Formula  Space group  Case  Functional  Remark  Distance between the Ge-Te neighbours that the load stretches most (at 24% compressive strain) [Å]
GeTe  R3m  polar rhombohedral structure, in compression along [10-10], other stresses relaxed  r²SCAN  past the first instability in r2SCAN  3.564